optB86b-vdW run on YBi₂SbS₆ (space group Cm, no. 8), 2D form, layer count 2 (remark: doubtful) finished: E_vac − E_CBM = 4.95 eV
PBE+D3(BJ) run on ordered AlSe₀.₅S₀.₅ (space group R3m, no. 160), 2D form, 1 monolayer (remark: doubtful) finished: E_vac − E_CBM = 3.94 eV
LDA run on α-CsCl (space group Pm-3m), (110) surface, 14.1 Å film finished: E_vac − E_CBM = 1.11 eV
PBE+D3(BJ) run on Ga2SeS (space group P-3m1), sheet, 2 layers finished: E_vac − E_CBM = 4.04 eV
PBEsol run on tetragonal HfO₂(100), 8.9-Å-thick slab finished: E_vac − E_CBM = 1.86 eV [expt.: HfO2 (phase not stated): electron affinity 2.5 eV]
PBEsol run on rocksalt PbSe(001) (space group Fm3̄m, no. 225), 12.2-Å-thick slab finished: E_vac − E_CBM = 3.62 eV [expt.: PbSe (Fm-3m): electron affinity 4.2 eV]
PBEsol run on ordered Ga₀.₅Al₀.₅P₀.₅Sb₀.₅(112̄0) (space group P3m1, no. 156), 8.2-Å-thick slab finished: E_vac − E_CBM = 3.90 eV
HSE06 run on ordered Hf₀.₂₅Zr₀.₅Ti₀.₂₅S₂, 2D form finished: E_vac − E_CBM = 5.21 eV
PBE run on Na₄SnS₄(001) (space group P4̄2₁c, no. 114), 7.0-Å-thick slab finished: E_vac − E_CBM = 3.81 eV
PBEsol run on Al₂B₃N₅(100) (space group C2, no. 5), 6.3-Å-thick slab finished: E_vac − E_CBM = 2.51 eV
r2SCAN run on ordered GaP₀.₆As₀.₄(100) (space group I4̄m2, no. 119), 4.0-Å-thick slab finished: E_vac − E_CBM = 3.49 eV
r2SCAN run on chalcopyrite CuGaTe₂(110), 8.5-Å-thick slab finished: E_vac − E_CBM = 3.79 eV
LDA run on PbSi₉(112̄0) (space group R3m, no. 160), 5.9-Å-thick slab finished: E_vac − E_CBM = 4.22 eV
PBEsol run on TiO2(B) (space group C2/m), (100) surface, 11.7 Å film finished: E_vac − E_CBM = 4.73 eV [expt.: TiO2 (rutile, P42/mnm): electron affinity 4 eV (single crystal, derived from Au barrier height, assuming effective mass 9 m0, Au Schottky barrier)]
PBEsol run on Si₃CGe₂(100) (space group I4̄m2, no. 119), 3.6-Å-thick slab finished: E_vac − E_CBM = 4.23 eV
PBEsol run on ZnWO4 (space group P2/c), (001) surface, 7.5 Å film finished: E_vac − E_CBM = 5.04 eV